With GGA-PBEsol, we obtain for ordered Sc0.8In0.2N in #12 a direction-averaged hole mass mh (harmonic mean) of 0.520 m_e, a Voigt–Reuss–Hill shear modulus of 141.0 GPa and a VRH Young's modulus of 344.3 GPa.

With r2SCAN meta-GGA, we obtain for SnBiSbTe4 in #160 a direction-averaged hole mass mh (harmonic mean) of 0.071 m_e.